Simulation summary

Calculations on an O atom (neighbours Zn at 1.91 Å (which has 4 O), In at 2.05 Å (5 O), In at 2.07 Å (6 O), Zn at 2.44 Å (4 O); 2.58 Å from the defect) at an O vacancy holding two H (charge 0; as two H on metals; the missing O was bonded to 2 In, 1 Ga and 1 Zn; nearest metals Ga at 2.1 Å, In at 2.2 Å, Zn at 2.3 Å, In at 2.5 Å and Zn at 3.2 Å) in amorphous InGaZnO4 with LAK ΔSCF on r²SCAN geometries (remark: not checked against measurements; a learned potential made the glass) yield an O 1s chemical shift in binding energy, referenced to the average of all O sites in the defect-free film of -0.81 eV.